Simulation summary

crystal  symmetry  system  method  remark  surface energy [J/m²]
Pd3Ag4  Immm  (100) surface, 7.0 Å film  vdW-DF3-opt1  doubtful: it includes the strain energy of another functional's geometry  1.57
(10$\bar{1}$0)-oriented trigonal LiRhSe$_2$ surface  No. 164  6.5 Å film  HSE06  doubtful: it includes the strain energy of another functional's geometry  0.81
(0 1 0)-oriented orthorhombic HfCo$_6$Ga$_5$ surface  No. 65  6.1 Å film  HSE06  doubtful: it includes the strain energy of another functional's geometry  0.87
(0 0 1)-oriented orthorhombic ZrMoSi surface  No. 62  16.3 Å film  LDA  doubtful: it includes the strain energy of another functional's geometry  2.68
(1 1 0)-oriented tetragonal ZrTi$_2$Nb$_2$N$_5$ surface  No. 107  6.5 Å film  PET-OMAD-S (machine-learned potential)  -  1.18
(1 0 0)-oriented orthorhombic VCoNi$_2$Si$_5$ surface  No. 44  5.7 Å film  PBEsol  -  1.96
(11$\bar{2}$0)-oriented rhombohedral BaIrIn$_2$ surface  No. 160  9.3 Å film  r2SCAN+SOC  doubtful: it includes the strain energy of another functional's geometry  0.75
(1 1 1)-oriented L12 PuPd$_3$ surface  -  7.0 Å film  r2SCAN  -  1.66